[LAK ΔSCF on r²SCAN geometries] amorphous In-Ga-Zn oxide (In:Ga:Zn = 4:2:3), Zn atom (neighbours O at 1.80, 1.87 and 1.97 Å; nearest metal In at 2.99 Å), defect-free, quenched sample 1 (remark: not checked against measurements; a learned potential made the glass): zinc 2p core-level binding energy minus its mean value in the film without defects = 0.82 eV
[r²SCAN-D4//ωB97X-D3(BJ)] the gas-phase dissociative ionization e⁻ + GeCl2(NH2) → GeCl2⁺ + NH2 + 2 e⁻ (remark: not checked against measurements): thermochemical threshold Eth(0 K) = 11.66 eV
[harmonic transition-state theory on optB88-vdW//rev-vdW-DF2] TiCl₂* → TiCl* + Cl* on Si-terminated TiSi(210) (b < c < a) (remark: the same calculation in rev-vdW-DF2 missed its lab check on barriers): log10 of the forward rate coefficient in s⁻¹ at 200 °C = 1.9, log10 of the forward rate coefficient in s⁻¹ at 300 °C = 3.9, log10 of the forward rate coefficient in s⁻¹ at 400 °C = 5.3, 300 °C reverse rate constant per site at unit coverages, log10(k/s⁻¹) = 12.7
[ωB97M-V//r²SCAN+rVV10] a-InGaZnO₄ with 6.9 OH/nm², etch step HF(g) → F (on 1 In) + H (on 1 O) (HF splitting its H-F bond, starting over In and O), cell area 1.16 nm² (remark: not checked against measurements; one patch of a glass that a learned potential made; the surface is metastable, as it has a lower form): E_ads of the reactant prior to reaction (more negative = stronger binding) = -0.56 eV, product energy with respect to the separated reactants = -0.72 eV
[r²SCAN+rVV10 on r²SCAN geometries] amorphous HfO2 with 6.7 OH per nm², recoil ejection of OH from the surface, entire OH fragment knocked perpendicularly away from the surface, initially held by 1 O–Hf bond with its O atom 0.54 Å lower than the highest atom, lateral cell area 1.19 nm², 0 K (remark: not checked against measurements; a learned potential made the glass): energy required to fully detach neutral OH without re-optimisation of either fragment = 5.99 eV
[DFT-r2SCAN] Al-doped SiGe (F-43m, 6.25% of Ge sites substituted, 1.5×10²¹ cm⁻³), long-range-ordered alloy, regularly spaced neutral dopants, constrained to the pristine r2SCAN cell, no SO coupling (remark: not checked against measurements): conduction band energy at the L point with respect to the CBM in the pristine host = 0.421 eV, L-valley energy relative to the conduction band edge (doped minus undoped) = 0.072 eV
[ωB97X-D3(BJ)] product complex in the PtF₅ + CH₃F abstraction channel of the gas-phase PtF₆ + CH₃ reaction, 2S+1 = 2: S − S(separated reactants) at 298 K and 1 bar = -113.8 J/(mol K), sum of Hirshfeld charges on the atoms of the first reactant = -0.27 e, net unpaired spin population on the atoms from the first reactant = 1.00
[rev-vdW-DF2] the reaction SiIOH* → SiOH* + I* on Si-terminated tetragonal MoSi2(112): Si–I distance in the transition state, breaking bond = 2.73 Å, absolute value of the transition-state imaginary frequency, frozen slab = 8 cm^-1, net Bader charge of the adsorbate at the transition state = -0.21 e, ΔZPE‡ (forward) = -0.02 eV
[rev-vdW-DF2] otherwise H-covered Si(110), band of the bend of SiH bonded to three Si (6 modes per cell) at the reacting site after the step SiHCl3(g) → SiHCl2* + Cl* (at two bonded surface atoms (bare Si and bare Si)), 1.3 nm² cell (remark: not checked against measurements; the product may have lower forms): out-of-plane IR intensity per cell = 2.8 km/mol
[optB88-vdW//rev-vdW-DF2] the reaction SiHCl2* → SiCl2* + H* on Si-terminated tetragonal WSi2(112) (remark: the same calculation in rev-vdW-DF2 missed its lab check): transition-state energy relative to the adsorbed reactant = 0.62 eV
[HSE06 on r²SCAN+rVV10 geometries] Sc-doped wurtzite AlN with Sc on 41.7% of cation sites, stress-free, one Al₂₈Sc₂₀N₄₈ SQS, homogeneous ferroelectric reversal along the path through the layered-hexagonal nonpolar reference: computed Eg (at the transition state) = 2.71 eV
[HSE06 on r²SCAN geometries] amorphous In-Ga-Zn-O (In:Ga:Zn = 1:1:4), O atom (bonded to 1 In and 3 Zn; 3.35 Å from the defect) at an O vacancy holding one H (charge -1; as H on metal; the missing O was bonded to 1 Ga and 3 Zn; nearest metals Ga at 1.7 Å, Zn at 2.0 Å, Zn at 2.5 Å, Zn at 2.6 Å and Zn at 3.3 Å) (remark: such values missed their lab check; a learned potential made the glass; it may ionize in a larger cell; metals trap two of the electrons, and in HSE06 such forms are almost never as stable as charge +1; includes a lasting rearrangement of the glass): ¹⁷O quadrupolar coupling constant C_Q = 4.61 MHz
[r²SCAN+rVV10] methylated amorphous SiO₂ as a model for SiOCH, with 2.8 Si–CH₃ nm⁻² and 1.4 OH nm⁻², inhibitor layer of phenol (bound by phenol → C6H5O* + H*, opening a bond of the surface), A = 1.45 nm², θ = 0.7 molecules nm⁻² (remark: one patch of a glass that a learned potential made; the slab may have a lower form; this layer may not form): average oxygen–silicon distance for the bonds that attach the adsorbate to the surface = 1.63 Å, average Bader charge on each molecule's largest adsorbed fragment = -0.83 e, Δμ per cell vs. the uninhibited surface (positive for positive end outward) = 0.33 e Å
[DFT-HSE06] zinc-blende Si₀.₅Ge₀.₅ [F-43m, no. 216], Fe at an interstitial site (Feᵢ), ordered-alloy cell, N↑ − N↓ equivalent to 3 μB with defect charge +1 and 2 μB with defect charge 0 (remark: such energies were too low in their lab check): photon energy of vertical emission on electron capture at charge +1, if radiative = 0.26 eV, Franck-Condon photoionization energy for electron release from charge 0 = 0.50 eV, classical (Franck-Condon) emission energy for radiative hole capture at charge 0 = 0.59 eV, vertical excitation energy from the VBM to the defect level, initial charge state +1 = 0.83 eV
[r²SCAN+rVV10+SOC] interstitial S inside the layer in free-standing monolayer GaS (remark: the same atoms are lower as another defect; such values missed their lab check): double acceptor level (1-/2-) above Ev = 3.34 eV, double acceptor level (1-/2-) below Ec = -0.54 eV, vacuum-referenced (-1/-2) charge transition level = -3.15 eV
[HISS] a regular Si-Si bond near the interface of Si4O5N2 on Si(001), 0.1 Å into the amorphous Si4O5N2 from interface 2, total charge +1, reaction: Si-H-Si → Si-Si + H on a nearby anion (remark: one path at one site in one model; an end point may not be fully relaxed; the path dips below its start; the products have a lower arrangement; not checked against measurements): reaction energy = 0.06 eV